Computed values

According to RPBE, Rh3SbTe2 (100) (Cmcm) has an adsorption energy of H by RPBE of -0.07 eV. According to RPBE, Sr5NiPd2Zn2 (010) (Cmcm) has an adsorption energy of H by RPBE of -0.35 eV.